Calculated properties

At the r2SCAN meta-GGA level, InNY2 in Cmcm, #63 shows a density of 6.20 g/cc, an E_hull (compound itself excluded from the hull) of 77 meV atom⁻¹, a cohesive energy per atom of 5.08 eV atom⁻¹ and a N(EF) of 0.31 per eV per atom.
At the r²SCAN+U level, LiO4SiV in Cmcm, #63 shows a density of 3.66 g/cc and an E_hull (compound itself excluded from the hull) of 9 meV atom⁻¹.